HSE06-D3(BJ) run on α-cristobalite SiO2(101) with a single-silanol density of 4.9 nm⁻², band of the O-H stretch of weakly hydrogen-bonded OH bonded to Si (2 modes per cell) at the reacting site before the step O-HfCl3* + H2O2 → O-HfCl2(OOH)* + HCl (earlier: HfCl4 binds at O-H and loses Cl as HCl), cell area 1.6 nm² finished: average length of the bonds undergoing the stretching vibration = 0.959 Å